Relaxed structures from a DFT study of the In vacancy at the P core of the 90° Shockley partial in InP (F-43m)

They can include metastable forms and reference structures, such as a clean host or a free molecule. Learned potentials proposed many of the starting structures, and made any amorphous part.

The defect in the dipole's cell (In287P288, charge -3), relaxed in r2SCAN:
575
Lattice="20.4103 -20.5032 0.021 22.9027 20.5032 -0.0398 0 0 16.707" pbc="T T T"
P 11.416 -10.679 0.017
P 21.145 -7.27 0.001
P 28.333 -7.245 0
In 8.953 -6.368 0.014
In 23.558 -6.398 -0.002
In 30.738 -6.372 0.02
P 37.685 -3.947 -0.004
P 8.853 -3.811 0.013
P 23.717 -3.839 -0.006
P 30.865 -3.817 0.004
In 3.958 -2.978 0.006
In 18.941 -2.993 -0.005
In 1.093 0.421 0.003
In 8.182 0.406 0.033
P 22.078 2.983 -0.012
In 17.379 3.896 -0.006
In 24.502 3.857 -0.018
P 17.442 6.438 0.004
P 24.605 6.416 -0.009
P 31.876 6.354 0.031
In 19.836 7.276 -0.006
In 27.033 7.258 -0.008
P 12.647 9.79 -0.014
P 19.843 9.824 0.003
P 27.056 9.825 -0.009
In 15.041 10.636 0.031
In 22.237 10.691 -0.011
In 29.476 10.686 0.004
P 22.181 13.246 -0.014
P 29.44 13.252 -0.016
In 17.385 14.029 -0.005
In 24.583 14.104 -0.022
In 19.612 17.503 -0.032
P 3.526 -0.44 0.067
P 15.002 13.172 0.084
In 14.549 0.589 0.195
In 33.279 -2.901 0.267
P 34.063 -0.477 0.87
In 12.057 0.593 1.459
P 36.067 -0.671 1.806
P 12.758 -3.722 1.926
In 12.675 -6.304 2.026
P 30.083 -0.481 2.001
In 25.42 0.438 1.978
In 40.796 0.427 2.01
P 11.423 3.036 2.01
In 6.748 3.898 2.029
In 13.786 3.94 2.045
In 9.063 7.288 2.027
In 23.211 17.512 2.047
P 22.816 20.056 2.04
P 17.593 -17.519 2.073
In 19.999 -16.663 2.087
P 19.9 -14.104 2.087
P 27.08 -14.058 2.064
In 15.006 -13.293 2.089
In 22.305 -13.248 2.087
P 15.033 -10.702 2.089
P 22.286 -10.689 2.085
P 29.452 -10.675 2.075
In 31.862 -9.882 2.086
In 10.217 -9.774 2.109
In 17.456 -9.838 2.091
In 24.687 -9.819 2.085
P 31.854 -7.351 2.091
P 17.522 -7.266 2.097
P 24.734 -7.265 2.084
P 10.234 -7.18 2.1
In 19.95 -6.411 2.09
In 27.138 -6.409 2.079
P 27.257 -3.856 2.069
P 5.221 -3.813 2.105
P 20.112 -3.85 2.095
In 36.533 -3.167 2.127
In 22.543 -2.971 2.076
In 29.664 -3.013 2.07
In 7.645 -2.914 2.14
In 15.287 -2.934 2.056
P 15.912 -0.446 2.116
P 22.965 -0.432 2.056
In 4.776 0.431 2.129
In 18.288 0.418 2.106
P 4.386 2.978 2.068
P 18.509 2.976 2.082
P 25.717 2.99 2.059
In 35.498 3.661 2.054
In 20.906 3.846 2.081
In 28.186 3.81 2.051
P 35.496 6.289 2.057
P 21.009 6.403 2.084
P 28.247 6.387 2.077
P 13.839 6.472 2.081
In 30.687 7.229 2.116
In 16.246 7.263 2.093
In 23.412 7.274 2.08
P 16.244 9.804 2.115
P 23.438 9.835 2.081
P 30.705 9.822 2.092
In 18.635 10.658 2.093
In 25.85 10.695 2.078
P 18.582 13.203 2.095
P 25.811 13.258 2.07
In 20.961 14.088 2.075
In 28.226 14.129 2.075
P 20.831 16.64 2.055
In 34.236 -6.507 2.218
P 32.999 2.866 2.208
P 7.234 -0.375 2.251
P 34.164 -3.989 2.387
In 32.456 0.324 2.631
P 12.321 -0.421 3.853
In 28.864 0.427 4.026
In 37.081 0.392 3.986
P 13.864 -7.19 4.149
In 11.648 -2.887 4.085
P 26.465 -0.437 4.128
P 39.576 -0.446 4.072
In 1.112 0.429 4.143
P 36.831 2.948 4.139
P 14.922 2.969 4.119
P 7.871 3.107 4.14
In 24.516 3.848 4.149
In 39.259 3.814 4.122
In 10.263 3.941 4.109
P 10.254 6.482 4.117
In 34.31 7.214 4.149
P 24.435 16.649 4.139
In 19.636 17.521 4.139
P 21.213 -17.521 4.175
In 23.612 -16.664 4.179
P 16.265 -14.119 4.174
P 23.501 -14.108 4.176
In 18.68 -13.261 4.175
In 25.895 -13.249 4.17
P 11.42 -10.69 4.19
P 18.675 -10.696 4.175
P 25.857 -10.698 4.173
In 28.255 -9.862 4.168
In 13.831 -9.781 4.167
In 21.088 -9.838 4.174
P 21.148 -7.277 4.173
P 28.259 -7.324 4.173
In 30.675 -6.57 4.184
In 16.315 -6.374 4.18
In 23.556 -6.403 4.169
In 9.032 -6.24 4.191
P 30.65 -4.053 4.164
P 37.716 -3.934 4.231
P 16.44 -3.808 4.188
P 23.706 -3.848 4.164
P 9.068 -3.631 4.197
In 3.931 -2.986 4.181
In 18.911 -2.972 4.176
In 26.12 -2.982 4.154
P 3.527 -0.444 4.17
P 19.372 -0.44 4.233
In 14.719 0.396 4.192
In 21.808 0.428 4.172
P 22.092 2.981 4.163
P 29.359 2.953 4.179
In 17.313 3.826 4.161
P 31.877 6.344 4.233
P 17.408 6.384 4.18
P 24.619 6.415 4.161
In 19.805 7.243 4.171
In 12.652 7.294 4.167
In 27.044 7.273 4.158
P 12.64 9.829 4.173
P 19.828 9.796 4.177
P 27.082 9.848 4.161
In 15.051 10.62 4.212
In 22.222 10.675 4.168
In 29.505 10.731 4.169
P 22.172 13.232 4.162
P 29.509 13.317 4.156
In 17.397 14.027 4.2
In 24.571 14.094 4.154
In 31.87 3.748 4.296
P 15.024 13.152 4.266
In 8.356 0.589 4.379
In 32.949 -3.11 4.476
P 32.25 -0.636 5.151
In 10.842 0.588 5.647
P 30.17 -0.628 5.965
In 29.603 -3.122 6.249
P 36.131 -0.505 6.155
In 40.813 0.425 6.152
In 25.38 0.454 6.246
P 11.429 3.037 6.173
In 20.894 3.831 6.246
In 28.144 3.848 6.243
In 13.82 3.857 6.221
P 13.833 6.413 6.238
In 9.064 7.281 6.22
In 23.406 7.262 6.246
In 25.845 10.682 6.246
P 25.802 13.243 6.239
In 28.214 14.111 6.234
P 20.837 16.646 6.233
In 23.219 17.521 6.23
P 22.852 20.071 6.198
P 17.587 -17.523 6.261
In 20 -16.67 6.265
P 19.895 -14.109 6.268
P 27.079 -14.065 6.273
In 22.301 -13.256 6.267
In 15.059 -13.242 6.265
P 15.05 -10.667 6.254
P 22.278 -10.696 6.266
P 29.451 -10.678 6.26
In 31.856 -9.865 6.288
In 10.22 -9.779 6.278
In 17.475 -9.826 6.262
In 24.677 -9.829 6.259
P 17.535 -7.263 6.255
P 24.715 -7.277 6.262
P 31.848 -7.331 6.301
P 10.233 -7.184 6.276
In 19.96 -6.411 6.26
In 27.121 -6.444 6.265
In 12.674 -6.307 6.261
P 20.118 -3.855 6.253
P 27.202 -3.895 6.263
P 5.201 -3.839 6.258
P 12.746 -3.72 6.267
In 36.503 -3.051 6.286
In 22.547 -2.981 6.255
In 7.612 -2.92 6.261
In 15.255 -2.919 6.299
P 6.987 -0.431 6.312
P 22.966 -0.443 6.26
In 4.615 0.424 6.293
In 18.128 0.424 6.306
P 4.373 2.984 6.255
P 18.485 2.97 6.253
P 25.694 3.002 6.251
In 35.634 3.816 6.274
In 6.747 3.888 6.255
P 21.002 6.391 6.256
P 28.234 6.414 6.258
P 35.548 6.389 6.251
In 16.23 7.245 6.271
In 30.673 7.256 6.297
P 16.24 9.791 6.3
P 23.434 9.823 6.252
P 30.7 9.839 6.264
In 18.636 10.638 6.27
P 18.598 13.183 6.277
In 20.97 14.091 6.251
In 34.243 -6.516 6.373
P 15.664 -0.381 6.415
P 33.212 2.927 6.423
P 34.184 -3.982 6.496
In 33.84 0.443 6.852
P 10.573 -0.436 8.025
In 29.158 0.428 8.215
In 37.345 0.387 8.205
In 25.889 -13.2 8.346
P 25.875 -10.652 8.349
In 28.281 -9.812 8.347
P 13.897 -7.237 8.326
In 16.338 -6.404 8.349
P 16.493 -3.849 8.344
P 23.709 -3.841 8.35
In 18.942 -2.994 8.349
In 26.123 -2.957 8.349
In 11.273 -2.905 8.257
P 19.372 -0.459 8.344
P 39.746 -0.459 8.286
P 26.652 -0.431 8.265
In 21.78 0.433 8.329
P 7.929 2.983 8.321
P 22.073 2.983 8.34
P 29.394 2.978 8.31
P 15.001 3.103 8.333
In 39.27 3.833 8.33
In 10.29 3.895 8.273
In 17.379 3.895 8.347
In 24.495 3.859 8.336
P 10.253 6.442 8.301
P 24.599 6.418 8.342
In 12.655 7.254 8.326
In 19.837 7.271 8.348
In 27.023 7.265 8.346
P 12.648 9.793 8.341
P 27.052 9.831 8.341
In 22.24 10.688 8.343
In 29.471 10.695 8.348
P 22.186 13.244 8.339
P 29.438 13.259 8.331
In 24.587 14.103 8.331
P 24.46 16.659 8.315
In 19.631 17.49 8.328
P 21.207 -17.522 8.359
In 23.602 -16.661 8.361
P 16.27 -14.102 8.362
P 23.506 -14.1 8.356
In 18.686 -13.25 8.36
P 11.417 -10.679 8.374
P 18.673 -10.684 8.357
In 13.841 -9.813 8.352
In 21.088 -9.829 8.355
P 21.144 -7.268 8.355
P 28.313 -7.262 8.356
In 8.953 -6.367 8.365
In 23.556 -6.4 8.354
In 30.716 -6.414 8.383
P 30.792 -3.856 8.377
P 37.69 -3.935 8.364
P 8.853 -3.809 8.365
In 3.963 -2.976 8.358
P 3.533 -0.439 8.42
In 1.103 0.426 8.359
In 8.182 0.407 8.385
P 36.863 2.927 8.357
P 17.442 6.437 8.358
P 31.879 6.353 8.382
In 34.307 7.228 8.354
P 19.846 9.818 8.358
In 15.042 10.637 8.389
In 17.389 14.027 8.355
In 14.549 0.589 8.549
In 31.888 3.757 8.481
P 15.002 13.179 8.453
In 33.202 -3.066 8.667
P 33.926 -0.597 9.29
In 12.057 0.593 9.812
P 36 -0.623 10.134
P 12.758 -3.72 10.279
P 19.903 -14.101 10.447
P 27.081 -14.059 10.419
In 22.307 -13.246 10.444
P 15.034 -10.699 10.447
P 22.286 -10.688 10.441
P 29.452 -10.676 10.431
In 31.863 -9.883 10.444
In 17.458 -9.837 10.448
In 24.686 -9.82 10.442
P 24.731 -7.266 10.44
In 19.95 -6.411 10.446
In 27.135 -6.412 10.443
In 12.676 -6.301 10.381
P 27.25 -3.859 10.432
In 22.54 -2.972 10.436
In 15.288 -2.933 10.411
P 30.092 -0.49 10.368
P 22.957 -0.432 10.412
In 25.406 0.443 10.35
In 40.83 0.437 10.408
P 4.386 2.978 10.424
P 11.423 3.036 10.364
P 18.509 2.976 10.435
P 25.71 2.994 10.409
In 20.905 3.845 10.436
In 28.176 3.822 10.429
In 6.749 3.898 10.384
In 13.786 3.94 10.399
P 35.5 6.292 10.43
P 21.009 6.401 10.439
P 28.24 6.398 10.423
P 13.839 6.473 10.434
In 9.063 7.288 10.383
In 16.246 7.263 10.447
In 23.412 7.274 10.437
P 23.439 9.834 10.435
P 30.7 9.844 10.433
In 18.637 10.655 10.445
In 25.851 10.696 10.432
P 18.588 13.199 10.448
P 25.813 13.259 10.424
In 20.968 14.083 10.43
In 28.227 14.13 10.427
P 20.843 16.634 10.412
In 23.222 17.509 10.402
P 22.838 20.055 10.399
P 17.605 -17.514 10.454
In 20.01 -16.659 10.452
In 15.01 -13.29 10.456
In 10.218 -9.767 10.466
P 31.852 -7.353 10.453
P 17.522 -7.266 10.452
P 10.234 -7.174 10.452
P 20.11 -3.85 10.45
P 5.223 -3.812 10.459
In 36.501 -3.138 10.47
In 29.654 -3.017 10.478
In 7.646 -2.913 10.493
P 15.912 -0.445 10.47
In 4.779 0.431 10.485
In 18.288 0.418 10.461
In 35.511 3.666 10.465
In 30.673 7.26 10.461
P 16.244 9.805 10.472
In 34.229 -6.501 10.591
P 7.236 -0.374 10.604
P 33.009 2.875 10.62
P 34.151 -3.979 10.803
In 32.408 0.364 11.172
P 12.321 -0.419 12.206
In 11.648 -2.886 12.439
P 39.561 -0.452 12.416
In 28.875 0.439 12.401
P 21.218 -17.522 12.537
In 23.614 -16.663 12.537
P 16.258 -14.129 12.536
P 23.503 -14.107 12.532
In 18.671 -13.267 12.534
In 25.897 -13.246 12.525
P 11.422 -10.679 12.544
P 18.673 -10.7 12.53
P 25.86 -10.695 12.527
In 28.259 -9.854 12.524
In 13.832 -9.777 12.526
In 21.086 -9.839 12.53
P 21.148 -7.278 12.528
P 28.269 -7.317 12.53
P 13.865 -7.186 12.503
In 30.683 -6.544 12.549
In 16.316 -6.372 12.536
In 23.556 -6.402 12.527
In 9.033 -6.237 12.545
P 30.708 -4.035 12.532
P 16.44 -3.807 12.543
P 23.707 -3.847 12.522
In 3.934 -2.988 12.537
In 18.91 -2.972 12.532
In 26.122 -2.978 12.521
P 3.533 -0.446 12.527
P 26.472 -0.434 12.482
In 37.025 0.335 12.509
In 1.12 0.428 12.508
In 14.719 0.396 12.546
In 21.807 0.429 12.532
P 36.812 2.913 12.533
P 14.923 2.969 12.472
P 22.091 2.981 12.517
P 29.374 2.97 12.519
P 7.872 3.106 12.494
In 17.314 3.826 12.515
In 24.515 3.849 12.507
In 39.223 3.799 12.496
In 10.263 3.94 12.463
P 17.409 6.384 12.533
P 24.622 6.415 12.516
P 10.255 6.481 12.472
In 19.807 7.243 12.525
In 34.305 7.224 12.526
In 12.653 7.293 12.522
In 27.048 7.275 12.517
P 12.641 9.828 12.53
P 19.83 9.796 12.53
P 27.082 9.85 12.515
In 22.224 10.674 12.524
In 29.505 10.736 12.523
P 22.174 13.23 12.519
P 29.509 13.321 12.509
In 17.391 14.041 12.541
In 24.573 14.093 12.51
P 24.437 16.647 12.497
In 19.632 17.522 12.488
P 37.713 -3.928 12.554
P 9.068 -3.628 12.551
P 19.371 -0.44 12.589
P 31.86 6.406 12.559
In 15.049 10.628 12.568
P 15.021 13.156 12.629
In 8.356 0.588 12.735
In 31.898 3.827 12.745
In 32.954 -2.922 12.889
P 32.44 -0.468 13.671
In 10.842 0.587 14.002
P 30.251 -0.609 14.276
P 35.83 -0.56 14.502
In 40.789 0.406 14.513
P 11.43 3.036 14.527
P 17.579 -17.536 14.617
In 19.986 -16.676 14.621
P 19.892 -14.113 14.623
P 27.08 -14.065 14.627
In 15.019 -13.269 14.619
In 22.298 -13.256 14.621
P 15.043 -10.683 14.607
P 22.28 -10.695 14.62
P 29.453 -10.677 14.614
In 31.856 -9.86 14.643
In 10.22 -9.772 14.632
In 17.465 -9.834 14.616
In 24.68 -9.825 14.613
P 17.533 -7.268 14.608
P 24.724 -7.272 14.616
P 10.234 -7.178 14.63
In 19.957 -6.413 14.614
In 27.131 -6.43 14.62
In 12.674 -6.304 14.616
P 20.117 -3.856 14.608
P 27.232 -3.883 14.615
P 5.201 -3.842 14.616
P 12.746 -3.717 14.621
In 29.637 -3.084 14.596
In 22.546 -2.981 14.612
In 36.536 -2.974 14.614
In 7.612 -2.921 14.617
P 22.972 -0.443 14.615
In 25.392 0.45 14.606
P 4.376 2.983 14.611
P 18.486 2.971 14.608
P 25.696 3 14.603
In 35.428 3.707 14.621
In 20.896 3.832 14.602
In 28.152 3.838 14.588
In 6.749 3.889 14.61
In 13.821 3.856 14.575
P 35.524 6.332 14.6
P 13.834 6.411 14.592
P 21.004 6.393 14.611
P 28.241 6.411 14.61
In 16.23 7.245 14.623
In 9.064 7.283 14.574
In 23.411 7.261 14.603
P 23.436 9.822 14.608
P 30.699 9.851 14.62
In 18.634 10.644 14.619
In 25.848 10.68 14.604
P 18.592 13.187 14.621
P 25.802 13.241 14.596
In 20.964 14.094 14.604
In 28.216 14.107 14.592
P 20.83 16.647 14.585
In 23.21 17.521 14.583
P 22.841 20.069 14.551
P 31.852 -7.331 14.656
In 34.234 -6.472 14.727
In 15.255 -2.917 14.653
P 6.987 -0.432 14.668
In 4.615 0.423 14.651
In 18.129 0.425 14.661
P 33.083 2.721 14.69
In 30.679 7.268 14.654
P 16.24 9.789 14.651
P 34.215 -3.96 14.836
P 15.664 -0.38 14.769
P 10.573 -0.436 16.38
In 37.197 0.331 16.429
In 29.226 0.425 16.489
In 11.272 -2.905 16.612
P 39.669 -0.459 16.62
P 26.686 -0.428 16.615
In 10.29 3.895 16.627
P 21.207 -17.524 16.709
In 23.6 -16.66 16.714
P 16.257 -14.119 16.707
P 23.508 -14.098 16.709
In 18.67 -13.26 16.71
In 25.891 -13.195 16.699
P 18.67 -10.691 16.708
P 25.882 -10.646 16.702
In 13.838 -9.815 16.7
In 21.084 -9.832 16.707
In 28.288 -9.797 16.698
P 13.898 -7.238 16.679
In 16.338 -6.405 16.701
P 16.493 -3.849 16.697
In 26.132 -2.946 16.69
P 19.374 -0.458 16.697
In 21.784 0.433 16.682
P 36.813 2.895 16.666
P 7.929 2.982 16.675
P 29.402 2.978 16.655
P 15.002 3.103 16.687
In 31.923 3.742 16.683
In 39.209 3.808 16.663
P 10.252 6.441 16.654
In 34.298 7.224 16.679
In 12.655 7.253 16.679
P 24.453 16.659 16.669
